First-principles data

When the band of the rock of CH3 bonded to C (the 2nd highest in wavenumber of 5 such; 2 modes per cell) at the reacting site after the step O-HfCl3* + tBuOH → O-HfCl2(OtBu)* + HCl (earlier: HfCl4 binds at O-H and loses Cl as HCl) on α-cristobalite SiO2(101) with 4.9 single silanols per nm² (1.6 nm² cell) is calculated with r2SCAN+rVV10 (remark: such values missed their lab check in r2SCAN+rVV10; the product may have lower forms), the intensity-weighted band center in the harmonic approximation is 1046 cm-1 and the harmonic wavenumber ν̃ of the deuterated analogue (D instead of H) is 831 cm-1.